Simulation summary

SevenNet-0 (machine-learned potential) gives ordered Si₀.₅Ge₀.₅O₂ in P2₁/c, monoclinic a volume of 9 Å³ per atom.
DFT (PBEsol) gives N on the C site (N_C) (site 6 of 6) in TiSiC₂ in P3m1, trigonal (1 out of 18) a lattice constant a of 3.172 Å, a lattice constant c of 15.86 Å, a mean distance from the doped site to its 4 nearest neighbours of 1.948 Å and a change in volume per atom of -0.501 %.
LAK predicts that Al₄CoRhRu₂ in P4/mmm, tetragonal (remark: doubtful: it includes the strain energy of another functional's geometry) has a formation energy of -0.8 eV per atom.
DFT (PBE) predicts that PtSn₃Se₂S₆ in R3̄m, rhombohedral (remark: doubtful: it includes the strain energy of another functional's geometry) has a formation energy of -0.4 eV per atom.